## Ge on Sn's site in free-standing monolayer SnS (puckered)
dielectric-dependent range-separated hybrid r²SCAN results
stable charge state at midgap Fermi level: 0.00 e
q_max (stable charge states): 2 e
lowest stable charge state: 0.00 e

## H⁻ + W channel in DEA to gaseous WH
PBE0-D3(BJ)//ωB97X-D3(BJ) results
remark: not checked against measurements; a ground state's spin is unsure
0 K thermochemical threshold energy: 2.17 eV

## Ta2C in P-3m1, H trapped at a vacancy of Ta, H next to 3 Ta
DFT-r2SCAN results
smallest ħω of the three localized H modes in a rigid host lattice: 124 meV
H vibrational energy ħω (middle of three modes, frozen host lattice): 142 meV
highest vibrational mode energy ħω of H (host atoms fixed): 142 meV

## orthorhombic nickel phosphide (NiP) in Pbca
r²SCAN+rVV10//rev-vdW-DF2 results
remark: not checked against measurements
enthalpy of formation at 298 K from solid Ni and black phosphorus (harmonic approximation): -0.481 eV atom⁻¹